{"compound": "OH-terminated SiO2(101) (α-cristobalite, single silanols, 4.9 OH nm⁻²)", "system": "etch step (*O)HfF3 + H2O(g) → *OH + HfF3(OH)(g) (H2O breaking the last Hf-O back bond; once the site has reacted with 2 HF; Hf in place of the reacting Si atom; the site also has a dative bond to *OH), lateral cell size: 1.63 nm²", "method": "rev-vdW-DF2//r²SCAN+rVV10", "remark": "not checked against measurements; the reference surface relaxed to a lower form", "E_ads = E(surface + reactant) − E(surface) − E(reactant) [eV]": -0.78, "ΔE (separated reactants → separated products) [eV]": 1.17, "net energy change from separated reactants to separated products at the best site located [eV]": 1.05}
{"compound": "clean Si(001)-2×1", "system": "reaction GeH3CH3(g) → GeH2CH3* + H* (dissociative adsorption) at facing atoms of two dimer rows (bare Si and bare Si), 2.36 nm² cell", "method": "HSE06-D3(BJ)//r²SCAN+rVV10", "remark": "not checked against measurements", "adsorption energy before reaction, E(adsorbed) − E(separated) [eV]": -0.79}